DFT results

InCl3 adsorbed on amorphous SiO2 with 4.1 OH per nm², coverage 0.69 per nm², intact by rev-vdW-DF2//r²SCAN+rVV10 (remark: the same calculation in r2SCAN+rVV10 missed its lab check; one small patch, and a learned potential made the glass; counts from the monomer, though the vapour can be largely dimers; the surface is metastable, as it has a lower form) → adsorption energy (negative if bound) -1.20 eV